According to HSE06 hybrid DFT, triclinic Li5Ni4MnO10 [P-1] has a sizes of the largest moments within atomic spheres (Mn) of 2.66 μB, a sizes of the largest moments within atomic spheres (Ni) of 1.69 μB and a sizes of the largest moments within atomic spheres (O) of 0.15 μB.

According to r2SCAN meta-GGA, tetragonal Ba2Pt4Sn3As [P-4m2] has a states at Fermi level with spin-orbit coupling of 0.52 per eV per atom.

According to r2SCAN meta-GGA, orthorhombic MgAlH5 [C222_1] has an electrons per atom (filled shells, Al 3p) of 1.9, a band centre from the valence band top (filled shells, Al 3p) of -3.28 eV, an electrons per atom (filled shells, H 1s) of 1.4 and a band centre from the valence band top (filled shells, H 1s) of -2.46 eV.

At the r2SCAN with spin–orbit coupling level, rhombohedral Mn2PdN [R-3m] shows a magnetic anisotropy constant of 0.41 MJ/m³ and a magnetic anisotropy energy of 0.063 meV per magnetic atom.

According to r2SCAN meta-GGA, tetragonal Pt3CuZn4 [I4/mmm] has a colour CIELAB (L*) of 81, a colour CIELAB (a*) of 3, a colour CIELAB (b*) of 6 and a colour CIELAB (C*) of 7.

According to r2SCAN+U, tetragonal PtCrTaO6 [P4_2nm] has a volume of 10.9 Å³ per atom.

At the r2SCAN meta-GGA level, monoclinic Sr3AlGe3 [C2/m] shows a reflectance (450 nm) of 45 %, a reflectance (550 nm) of 45 %, a reflectance (633 nm) of 44 % and a reflectance (650 nm) of 43 %.

At the r2SCAN meta-GGA level, ZnGa8 [I4/mmm] shows a states at the Fermi level of 0.34 per eV per atom.

According to r2SCAN meta-GGA, monoclinic Sc2Ta2C3 [C2/m] has a nearest neighbours (Ta–C) of 2.12 Å and a nearest neighbours (Sc–C) of 2.31 Å.

At the r2SCAN meta-GGA level, monoclinic Ca2GeSi [P2_1/m] shows an elastic constant (C44) of 49.6 GPa, an elastic constant (C55) of 35.3 GPa, an elastic constant (C66) of 40.0 GPa, an elastic constant (C15) of -0.5 GPa, an elastic constant (C25) of 0.1 GPa and an elastic constant (C35) of 2.4 GPa.

According to r2SCAN meta-GGA, HfTaGe [Pnma] has a states at the Fermi level per eV per atom of its element (Hf 5d) of 0.50, a states at the Fermi level per eV per atom of its element (Ta 5d) of 0.61, a states at the Fermi level per eV per atom of its element (Ge 4s) of 0.008 and a states at the Fermi level per eV per atom of its element (Ge 4p) of 0.11.

According to r2SCAN+rVV10, monoclinic RbNaWS4 [P2_1/m] has a distance to the next valence band of 0.01 eV.

At the r2SCAN+rVV10 level, orthorhombic La2PdAs [Cmcm] shows a mean Bader charge (La) of 1.51 e, a mean Bader charge (Pd) of -1.31 e and a mean Bader charge (As) of -1.72 e.

At the r2SCAN meta-GGA level, hexagonal MgMn6Si6 [P6/mmm] shows a nearest neighbours (Mn–Si) of 2.42 Å, a nearest neighbours (Si–Si) of 2.45 Å and a nearest neighbours (Mg–Si) of 2.67 Å.

According to r2SCAN shifted to the HSE06 gap with spin–orbit coupling, tetragonal Tl2PbBr2F2 [I4/mmm] has an onset of direct absorption at 1 per μm of 3.11 eV, a calculated onset above band gap of 0.07 eV, an onset of direct absorption at 10 per μm of 3.62 eV, a direct absorption at 589 nm of 0.00 per μm and an efficiency of an ideal solar cell 0.5 μm thick by direct absorption of 3.3 %.

According to r2SCAN meta-GGA, hexagonal TiIrGa [P-62m] has a quadrupole coupling size (Ga) of 33.1 MHz and a highest NQR line (Ga) of 16.6 MHz.

According to r2SCAN+rVV10, orthorhombic CsPtNpS3 [Cmcm] has a sizes of spin moments (with spin-orbit coupling, Pt) of 0.22 μB, a sizes of spin moments (with spin-orbit coupling, Np) of 2.76 μB and a net spin moment (with spin-orbit coupling) of 2.42 μB per formula unit.

At the r2SCAN meta-GGA level, monoclinic Mg2Zn2Al3 [C2/m] shows a width of hyperbolic range of 0.00 eV and a mean interband ε2 from 800 to 2500 nm of 59.

At the r2SCAN meta-GGA level, hexagonal Y3AgIn3Ge2 [P-62m] shows an interband ε2 (3 eV) of 16 and an interband ε2 (5 eV) of 5.9.

At the r2SCAN+U+rVV10 level, monoclinic CsKVCl6 [Cm] shows an other spins edge below the valence band top of 0.48 eV and an other spins edge above the conduction band bottom of 0.85 eV.

At the r2SCAN+rVV10 level, rhombohedral Na4Sb3AsSe8 [R-3m] shows an energy above hull of 40 meV/atom, a cohesive energy of 3.03 eV/atom, a density of 4.88 g/cm³ and a formation energy with spin-orbit coupling of -0.677 eV/atom.

At the r2SCAN+rVV10 level, KInP2S7 [C2] shows a mean electron mass of 2.00 electron masses.

According to r2SCAN meta-GGA, tetragonal VAuAl [P4/nmm] has a nearest neighbours (V–V) of 2.53 Å and a nearest neighbours (Au–Al) of 2.64 Å.

At the r2SCAN meta-GGA level, tetragonal Ta4FeRu3 [I4/mmm] shows a nearest neighbours (Ta–Fe) of 2.69 Å and a nearest neighbours (Ta–Ru) of 2.69 Å.